Q: What does PBEsol give for cubic PdPt3In4 [Im-3m]?
A: The K0 is 156 GPa.

Task: estimate the rVV10 result for Sc2Sb2Se3S3 [Pm].
Answer: K0 35 GPa